5-layer WS2 slab with the stacking sequence AbA-BcB-AbA-CaC-AbA, stacking sequence read from the bottom up, capital letters denote anions by rev-vdW-DF2 (remark: not checked against measurements) → lattice parameter fixed to that of the isolated monolayer 3.170 angstrom, E_b per interface 22.54 meV/Å^2, electrostatic potential difference (vacuum above minus vacuum below) 0.1 mV, out-of-plane 2D polarization (positive upward) 0.001 pC/m
5-layer stack of MoS2 in AbA BcB CbC BcB AbA stacking, stacking sequence read from the bottom up, capital letters denote anions by optB86b-vdW (remark: not checked against measurements) → lattice parameter fixed to that of the isolated monolayer 3.161 angstrom, E_b per interface 25.29 meV/Å^2, electrostatic potential difference (vacuum above minus vacuum below) 0.0 mV, out-of-plane 2D polarization (positive upward) 0.000 pC/m
5-layer WSe2 film in the AbA/BcB/CaC/AbA/BcB configuration, stacking sequence read from the bottom up, capital letters denote anions by optB86b-vdW (remark: not checked against measurements) → lattice parameter fixed to that of the isolated monolayer 3.297 angstrom, E_b per interface 24.83 meV/Å^2, electrostatic potential difference (vacuum above minus vacuum below) -203.5 mV, out-of-plane 2D polarization (positive upward) -1.802 pC/m